DFT results

formula; space group; theory; effective mass of electrons in the (001) plane [m0]; me*[001] [m0]
Na2LiScCl6; R3; r2SCAN; 16; 19